{"compound": "reaction Ru(PhEt)(chd)* + O* → Ru(cyclo[CH2CHCHCHCHCH])(PhEt)* + OH* on Ru(0001) precovered with 7.5 O per nm²", "system": "1.59 nm² cell, PhEt: ethylbenzene, chd: 1,3-cyclohexadiene", "method": "optB88-vdW//rev-vdW-DF2", "remark": "the same calculation in rev-vdW-DF2 missed its lab check on clean surfaces' barriers; the clean surface's cell may differ in width", "energy of the transition state less that on the clean surface, both relative to the gas [eV]": -0.10}
{"compound": "reaction MoCp(CO)2(NO)* → Mo(cyclo[CCHCHCHCH])(CO)2(NO)* + H* on Mo(110) precovered with 1.7 (Cp) per nm²", "system": "cell cross-section 1.75 nm^2", "method": "r2SCAN+rVV10//rev-vdW-DF2", "remark": "the same calculation in rev-vdW-DF2 missed its lab check on clean surfaces' barriers; the barrier may be too high, as the path starts above the reactants' lowest state; the clean surface's value is doubtful", "energy of the transition state less that on the clean surface, both relative to the gas [eV]": 0.06}
{"compound": "BH3* + Cl* → BH2* + HCl* over Rh(111) at an Cl precoverage of 6.0 per nm²", "system": "cell cross-section 1.01 nm^2", "method": "r2SCAN+rVV10//rev-vdW-DF2", "remark": "the same calculation in rev-vdW-DF2 missed its lab check on clean surfaces' barriers; the barrier may be too high, as the path starts above the reactants' lowest state; the layer rearranges into a higher form than its reference, and a lower one may exist; only an estimate, as no saddle converged; the slab's lower magnetic state isn't used; the clean surface's value is doubtful", "energy of the transition state less that on the clean surface, both relative to the gas [eV]": 0.90}
{"compound": "reaction Ir(MeCp)(cod)* → Ir(cyclo[C(CH2)CHCHCHCH])(cod)* + H* on Ir(111) precovered with 0.6 (MeCp) per nm²", "system": "1.61 nm² cell, cod: 1,5-cyclooctadiene", "method": "rev-vdW-DF2", "remark": "this method missed its lab check on clean surfaces' barriers; it binds differently on the clean surface", "energy of the transition state less that on the clean surface, both relative to the gas [eV]": 0.26}